Calculated properties

Task: estimate the RPBE//r2SCAN+rVV10 result for the ligand transfer F* + SiCl4 → Cl* + SiFCl3, which hands Cl to a top Zr atom (originally bonded to 5 F and 3 O; already with 1 Cl in place of as many F) on fluorinated m-ZrO2(-111) with 18.0 F/nm² (in-plane supercell area: 1.33 nm2) (remark: r2SCAN+rVV10 missed its lab check on barriers; a higher saddle may lie on the way; the product has a lower form; the starting surface has a lower form; the surface is metastable, as it has a lower form).
Answer: overall barrier including desorption (largest rise from any state to a later one) 2.52 eV

Q: What does r2SCAN+rVV10 give for the etch step *RuO3 + *O → RuO4(g) (the Ru is an adatom, and takes O from the terrace) on Ru(0001) with 4.0 O per nm² on its terrace (1.01 nm² cell) (remark: not checked against measurements; a lower path may exist; other bonds change too; the saddle may be that of another motion)?
A: The overall barrier including desorption (largest rise from any state to a later one) is 5.16 eV.